Simulation summary

HSE12s gives NbMoW6 in Pmmm a D(E) averaged from about 0.4 eV below to about 0.4 eV above E_F of 0.347 states/eV per atom.
LDA gives Ni2Cu3Ag3Al2 in Pm, monoclinic a net spin moment of 0.00 μB/atom.
r²SCAN gives Ba2MgCu3Sb4 in C222, orthorhombic a D(E) averaged from about 0.4 eV below to about 0.4 eV above E_F of 0.134 states/eV per atom.
MACE-MPA-0 (machine-learned potential) gives Cd substituting for Ag in LaPt4Ag in F-43m (1 in 4) a substitutional energy of -0.59 eV.
HSE06 gives a neutral vacant Hf site (14-fold site) in Hf6MnAs2 in P31m, trigonal (relative to the pure elements, supercell of 27 atoms) (remark: doubtful: it includes the strain energy of another functional's geometry) a formation energy E_f of 1.62 eV.
r²SCAN+SOC gives a Mo substitutional on Pt in PtIn2 in Fm-3m, cubic (1 out of 8) (remark: doubtful) a D(E) averaged from about 0.4 eV below to about 0.4 eV above E_F of 0.419 states/eV per atom.
rVV10 gives a Sb substitutional on Ta in 1T-TaS2 in P-3m1, trigonal (1 out of 9) a D(E) averaged from about 0.4 eV below to about 0.4 eV above E_F of 0.430 states/eV per atom.
optPBE-vdW predicts that the (100) surface of Ti2W2CN in I-4m2 (4.2 Å film) has a workfunction of 4.13 eV.
HSE06 predicts that the (11-20) surface plane of Ti4CrAlN2 in P-6m2, hexagonal (film thickness 7.3 Å) (remark: doubtful) has a theoretical band gap of 0.00 eV.
WC gives the (100) surface plane of PtAg2 in P2/m, monoclinic (film thickness 13.9 Å) a D(E) averaged from about 0.2 eV below to about 0.2 eV above E_F of 0.432 states/eV per atom.
GGA-PBEsol predicts that the neutral Ge self-interstitial in BaMg4Ge2Si in P4/mmm, tetragonal (supercell size: 32 atoms) has a D(E) averaged from about 0.4 eV below to about 0.4 eV above E_F of 0.248 states/eV per atom.
HSE06 predicts that an Ag substitutional on Ni in Zr2PdNiCu2In2 in P-4m2, tetragonal (1 out of 4) has a D(E) averaged from about 0.4 eV below to about 0.4 eV above E_F of 0.264 states/eV per atom.
r²SCAN predicts that RbMgSb in P4/nmm, tetragonal has a formation enthalpy of -0.74 eV atom⁻¹.
GGA-PBEsol gives a Cu substitutional on Mg in MgSc2MnO6 in R-3, rhombohedral (1 out of 4) (remark: doubtful) a total spin moment per cell of 11 μ_B and a largest atomic spin magnetic moment of 2.507 μ_B.
GGA-PBEsol predicts that neutral Ga on the As site (site 1 of 2) in ordered GaAs0.6Sb0.4 in I-4m2, tetragonal (relative to the pure elements, supercell of 30 atoms) has a formation energy E_f of 1.66 eV.
GGA-PBEsol predicts that neutral Rh on the Cr site in CrRh7 in Fm-3m, cubic (supercell size: 32 atoms) has an average outward displacement of the defect's nearest neighbors of 0.021 Å and a maximum change in position of a host atom of 0.021 Å.